v2-sregTM predicts that trigonal Nb2ReS4Se2 (P3m1) (remark: doubtful) has a spin polarisation near the Fermi level of 5.15 %. PBEsol gives orthorhombic InB4N5 (Imm2) a mean electron mass of 0.49 m_e.